Simulation summary

Crystal & Functional & Remark & Migration activation energy E$_m$ of interstitial(cy) Mg parallel to [-111] [eV] & Migration activation energy E$_m$ of interstitial(cy) Mg parallel to [1-45] [eV] \\
\hline
Mg GB diffusion in fcc Al (along the Σ7 (321)[-111] symmetric tilt GB) & PBEsol & the same calculation in r2SCAN missed its lab check; may depend on the cell's width & 0.85 & 0.85 \\